{"formula": "amorphous ternary oxide containing gallium and zinc in a mole ratio of 1 to 5", "case": "O atom (bonded to 1 Ga and 2 Zn; 3.03 Å from the defect) at an O vacancy (charge +2; the missing O was bonded to 1 Ga and 2 Zn; nearest metals Zn at 1.8 Å, Zn at 1.8 Å, Ga at 2.9 Å, Zn at 3.1 Å and Zn at 3.5 Å)", "xc": "r2SCAN meta-GGA", "remark": "such values missed their lab check; a learned potential made the glass", "C_Q(¹⁷O) [MHz]": 4.29, "quadrupole asymmetry parameter η": 0.73}